transition-state theory on ωB97M-V//r²SCAN+rVV10 run on dehydrated a-SiO2 (1.4 free OH nm⁻², strained and exposed Si), reaction BCl3 → BCl2* + Cl* (opening one of the surface's Si-O bonds), 1.45 nm² cell, gas at 10 Pa (remark: r2SCAN+rVV10 missed its lab check on sticking probabilities; one patch of a glass that a learned potential made; the slab has a lower form) finished: Arrhenius activation energy of the reaction from the adsorbed state (250 °C) = 0.33 eV, log10 of the rate constant of the reaction from the adsorbed state in s⁻¹ (250 °C) = 10.1, log10 of the reverse rate constant in s⁻¹ (250 °C) = -1.3, log10 of the forward rate per site in s⁻¹, ignoring the reverse reaction (250 °C) = 3.1